Simulation summary

compound, symmetry, system, functional, remark, Ca 2p binding energy minus that of calcium substituting for gallium in charge state -1 [eV], "Ca 2p BE shift due to initial-state effects, relative to the Ca-on-Ga defect at q = -1 [eV]", final-state component of the Ca 2p CLS (vs. Ca_Ga with q = -1) [eV]
wurtzite GaN, P63mc, "Ca on Ga's site next to a vacancy of N, charge 0, atom: Ca with 3 N at 2.22 to 2.25 Å, part of the defect", r²SCAN ΔSCF, "such values missed their lab check, which had only other elements", 1.06, 1.26, -0.20